Q: What does r2SCAN give for VTa2Si2 (100) in P4/mbm (d_slab = 9.7 Å)?
A: The surface energy is 2.77 J/m2.

Task: estimate the r2SCAN result for the (001) surface of YbPtGe in Pnma (14.9 Å film).
Answer: surface energy 1.45 J/m2

Q: What does HSE06 give for SnPd5 (010) in C2/m (d_slab = 8.0 Å) (remark: doubtful: it includes the strain energy of another functional's geometry)?
A: The surface energy is 1.40 J/m2.

Q: What does PET-OMAD-S (machine-learned potential) give for V2NbC (010) in Cmcm (d_slab = 8.8 Å)?
A: The surface energy is 2.64 J/m2.

Task: estimate the r2SCAN result for the (010) surface of MgAu3Zn4 in C2/m (3.6 Å film).
Answer: surface energy 1.03 J/m2

Q: What does HSE06 give for the (010) surface of ScIrO4 in P21/c (7.6 Å film) (remark: doubtful: it includes the strain energy of another functional's geometry)?
A: The surface energy is 1.46 J/m2.

Task: estimate the PBEsol result for RuSc6P2 (10-10) in P-62m (d_slab = 18.5 Å).
Answer: surface energy 1.06 J/m2

Task: estimate the SOGGA result for Mo9W2 (001) in C2/m (d_slab = 10.9 Å) (remark: doubtful: it includes the strain energy of another functional's geometry).
Answer: surface energy 3.81 J/m2